Simulation summary

1. glassy Ga₂O₃, O atom (neighbours Ga at 1.84 Å (which has 4 O), Ga at 1.92 Å (5 O), Ga at 1.98 Å (3 O); 3.33 Å from the defect) at an O vacancy holding one H (charge 0; as H on metal; the missing O was bonded to 3 Ga; nearest metals Ga at 1.7 Å, Ga at 2.5 Å, Ga at 2.7 Å, Ga at 3.2 Å and Ga at 3.7 Å): r2SCAN (remark: not checked against measurements; a learned potential made the glass; this form is never the stable one in HSE06) ¹⁷O isotropic hyperfine coupling constant -92.0 MHz, ¹⁷O HFC tensor principal value of least magnitude -81.0 MHz, principal value of A(¹⁷O) with the second-largest magnitude -82.0 MHz, largest-magnitude ¹⁷O A-tensor principal component -113 MHz
2. amorphous oxide of In and Zn in the atomic ratio 2:1, 48 In atoms, defect-free, quenched sample 7: r2SCAN (remark: such values missed their lab check, which had only other elements; a learned potential made the glass) site-averaged absolute value of C_Q for ¹¹⁵In (all In sites) 192 MHz, mean absolute value of C_Q (e²qQ/h) for ¹¹⁵In in the 4 InO4 polyhedra 222 MHz, mean absolute value of C_Q (e²qQ/h) for ¹¹⁵In in the 21 InO5 polyhedra 184 MHz, mean absolute value of C_Q (e²qQ/h) for ¹¹⁵In in the 23 InO6 polyhedra 193 MHz